Computed values

Task: estimate the DFT (r2SCAN) result for CaPdCd2 (Pnma).
Answer: root-mean-square band velocity at EF 5.54 10⁵ m/s, intraband plasma frequency for a-axis polarisation 4.22 eV, b-axis plasma energy ħω_p 4.54 eV and c-axis plasma energy ħω_p 3.75 eV

Task: estimate the DFT (r2SCAN) result for ScAl2B6 (Pbam).
Answer: B0 195 GPa

Task: estimate the HSE06 with spin-orbit coupling result for c-trihafnium tetranitride.
Answer: ΔEg (smallest vertical gap minus band gap, HSE06 with SOC) 0.00 eV and SOC-induced band gap narrowing (HSE06) 0.12 eV

Task: estimate the r2SCAN+rVV10 result for Hg2ZnTe3 (Cc).
Answer: max. principal κL (300 K, BTE, r2SCAN) 0.69 W m-1 K-1

Q: What does r2SCAN's bands fitted to HSE06's (with spin-orbit coupling) give for CdAlSbS (R3m)?
A: The bandgap of the input band structure (HSE06 with SOC) is 0.88 eV.

Task: estimate the DFT (r2SCAN) result for the (3 1 -1) surface of Ta2V2C3 (C2/m).
Answer: specific surface energy 2.09 J/m²

Task: estimate the r2SCAN+rVV10 result for chalcopyrite CdSnAs2 (I-42d).
Answer: theoretical density 5.65 g/cm3, E_compound − E_competing phases -52 meV atom⁻¹ and atomization energy per atom 2.91 eV per atom
Experimentally, it has a density of 5.72 g/cm³ (chalcopyrite).

Task: estimate the r2SCAN+rVV10 result for CsCoP (P4/nmm).
Answer: ΔHf -0.49 eV per atom